Simulation summary

Within ωB97X-D3(BJ), the reaction of WO(NH₂)Cl₃ with NH₃ to form WO(NH₂)₂Cl₂ and HCl in the gas phase is found to have a new W–N bond length in the first product of 1.92 Å, a Mayer bond index for the W-N bond formed in the first product of 1.27, a Hirshfeld partial charge on the W atom of the first product of 0.72 e, a H–Cl internuclear separation for the new bond in the second-listed product of 1.28 Å and a Mayer bond order (MBO) of the newly formed H–Cl bond in the second product of 0.99.